Computed values

Compound  Case  Theory  Remark  Fractional change in the c lattice constant if the supercell were relaxed [%]  Basal-plane strain upon cell relaxation [%]  Linear lattice strain per unit dopant concentration [Å3]  Calculated bandgap shift caused solely by the dopants' lattice strain [eV]
4H-SiC:S (P63mc, 1.56% of Si sites, [S] = 7.6×10²⁰ cm⁻³)  periodic array of neutral dopants, site beside 4 C (hexagonal), at the undoped r2SCAN lattice, site symmetry m  r2SCAN  not checked against measurements; another form is close in energy, and other methods may prefer it  -0.013  0.104  0.85  0.006